compound, space group, system, method, remark, result
potassium silver ruthenium chloride (KAgRuCl6), P312, "neutral potassium self-interstitial (K(i)), relative to the pure elements, supercell of 27 atoms", r2SCAN, -, formation energy -3.59 eV
Mn4CuAl5 intermetallic, P4/mmm, "(110) facet, thickness t = 3.9 Å", PBEsol, -, work function 4.54 eV
ZrNiCuAl intermetallic, F-43m, "gallium-on-aluminum substitution (GaAl), substitution level 1/8", r2SCAN, -, density of states within about 0.4 eV of the Fermi level 0.440 states/eV per atom
ScTeCl, Pmmn, -, PET-MAD-S 1.6+D3(BJ) (machine-learned potential), -, volume 28.6 Å³ per atom
TiCu2Al intermetallic, Fm-3m, -, r²SCAN+D3(BJ)-ATM+SOC, -, density of states within about 0.4 eV of the Fermi level 0.401 states/eV per atom
MgIn2 intermetallic, P-62m, "(10-10) facet, thickness t = 14.5 Å", r2SCAN, -, surface energy 0.50 J/m²
LaCO(010), C2/m, thickness t = 4.0 Å, PBEsol, -, mean distance to the nearest neighbour 1.899 Å; distance between the film's outermost nuclei 1.993 Å; shortest distance between two atoms 1.263 Å
molybdenum chromium carbide (MoCrC), P3m1, "(11-20) facet, thickness t = 4.4 Å", PBEsol, -, mean distance to the nearest neighbour 1.951 Å; distance between the film's outermost nuclei 3.108 Å; shortest distance between two atoms 1.879 Å
Sc6CN2(100), C2/m, thickness t = 13.7 Å, PBEsol, -, surface energy 1.31 J/m²
bismuth titanium oxide (Bi2Ti4O11), P-1, "phosphorus-on-oxygen substitution (PO) (site 5 of 6), substitution level 1/22", r2SCAN, -, substitution energy 7.11 eV
francium silver fluoride (Fr2AgF6), Fm-3m, "mercury-on-silver substitution (HgAg), substitution level 1/4", PBEsol, "doubtful: a missing or small moment may come from starting with too little spin, or none", density of states within about 0.4 eV of the Fermi level 0.606 states/eV per atom
PtSbSe(100), Pmn2_1, thickness t = 10.2 Å, r2SCAN, -, density of states within about 0.2 eV of the Fermi level 0.398 states/eV per atom
SmRh intermetallic, Pm-3m, "(110) facet, thickness t = 7.2 Å", PBEsol, -, computed band gap 0.00 eV
lanthanum nickel antimonide (LaNiSb), P6_3/mmc, "lead-on-antimony substitution (PbSb), substitution level 1/8", PBEsol, -, density of states within about 0.4 eV of the Fermi level 0.606 states/eV per atom
lanthanum silver fluoride (La2AgF8), C2/m, "calcium-on-lanthanum substitution (CaLa), substitution level 1/6", r²SCAN+SOC, doubtful: it includes the strain energy of another functional's geometry, substitution energy 4.02 eV
LaPdAgSn2 intermetallic, P4/nmm, "neutral missing tin atom (VSn) (4-fold site), 30-atom simulation cell", r2SCAN, -, density of states within about 0.4 eV of the Fermi level 0.446 states/eV per atom
Sn2Si3, Cm, -, HSE06, "doubtful: the average over energy may be far from the value at the Fermi level itself, and can even change the other way", density of states within about 0.4 eV of the Fermi level 0.028 states/eV per atom
CdTlF2Cl, P4mm, "bromine-on-chlorine substitution (BrCl), Br doping level: 16.7%", r²SCAN+rVV10, -, lattice constant a 4.415 Å; lattice constant c 5.373 Å; mean distance from the doped site to its nearest neighbour 2.638 Å; change in volume per atom 1.238 %
CaBi2RuO6, R3, -, r2SCAN, -, lattice constant a 5.783 Å; lattice constant c 14.53 Å
NiCu7, P2/m, "neutral Ni vacancy, 32-atom cell, Ni-rich", PBEsol, -, formation energy 1.44 eV
Ti6Ni7 intermetallic, R-3m, "(10-11) facet, thickness t = 4.0 Å", LDA, doubtful: it includes the strain energy of another functional's geometry, surface energy 2.75 J/m²
cubic AlN, F-43m, "tellurium-on-aluminum substitution (TeAl), substitution level 1/27", PBEsol, -, substitution energy 8.53 eV
iridium silicide (Ir2Si), Pnma, "(010) facet, thickness t = 8.0 Å", PET-MAD-S 1.6 (machine-learned potential), -, surface energy 2.27 J/m²
vanadium palladium carbide (V2Pd2C), R-3m, -, PBEsol, -, formation energy -0.44 eV per atom